We ran r2SCAN+rVV10 on the band of the rock of CH3 bonded to N (the 2nd highest in wavenumber of 3 such; 3 modes per cell) at the reacting site after the step N-H* + Hf(NMe2)4 → N-Hf(NMe2)3* + HNMe2 on β-Si3N4(10-10) functionalized with NH2 at 4.5/nm² and NH at 4.5/nm² (cell area 1.3 nm²) (remark: such values missed their lab check in r2SCAN+rVV10; the product may have lower forms) and found that its intensity-weighted mean harmonic frequency is 1148 cm⁻¹ and its harmonic band position after H → D exchange is 922 cm⁻¹.